DFT results

DFT-r2SCAN run on Ba3SrMo4O16 (P1) finished: nearest neighbours (Mo–O) = 1.77 Å, nearest neighbours (Sr–O) = 2.62 Å, nearest neighbours (Ba–O) = 2.71 Å
r2SCAN+rVV10 run on Na2LiPuCl6 (R3) finished: nearest neighbours (Li–Cl) = 2.55 Å, nearest neighbours (Pu–Cl) = 2.70 Å, nearest neighbours (Na–Cl) = 2.71 Å
DFT-r2SCAN run on Mn3Rh4Sn (I4/mmm) finished: nearest neighbours (Mn–Rh) = 2.64 Å, nearest neighbours (Rh–Sn) = 2.69 Å
r2SCAN+rVV10 run on Tl2SmDyS4 (P2/m) finished: nearest neighbours (Dy–S) = 2.75 Å, nearest neighbours (Sm–S) = 2.79 Å, nearest neighbours (Tl–S) = 3.20 Å
r2SCAN+U+rVV10 run on Cs2NiO2 (I4/mmm) finished: nearest neighbours (Ni–O) = 1.69 Å, nearest neighbours (Cs–O) = 3.02 Å
r2SCAN+rVV10 run on La5AgTe8 (I-4) finished: nearest neighbours (Ag–Te) = 3.09 Å, nearest neighbours (La–Te) = 3.20 Å
DFT-r2SCAN run on Li2Ba3TaO6 (P-3m1) finished: nearest neighbours (Li–O) = 1.88 Å, nearest neighbours (Ta–O) = 2.00 Å, nearest neighbours (Ba–O) = 2.80 Å
DFT-r2SCAN run on Cs2ZnF4 (I4/mmm) finished: nearest neighbours (Zn–F) = 1.97 Å, nearest neighbours (Cs–F) = 3.02 Å
DFT-r2SCAN run on ordered YSe0.25S0.75 (Pm-3m) finished: nearest neighbours (Y–S) = 2.79 Å, nearest neighbours (Y–Se) = 2.79 Å
DFT-r2SCAN run on Y6CuS4 (Cmcm) finished: nearest neighbours (Y–S) = 2.72 Å, nearest neighbours (Y–Cu) = 2.89 Å
DFT-r2SCAN run on cupromolybdite (Cu3Mo2O9) finished: nearest neighbours (Mo–O) = 1.71 Å, nearest neighbours (Cu–O) = 1.86 Å
DFT-r2SCAN run on Ni14CuZn (Amm2) finished: nearest neighbours (Ni–Ni) = 2.45 Å, nearest neighbours (Cu–Zn) = 2.47 Å, nearest neighbours (Ni–Zn) = 2.47 Å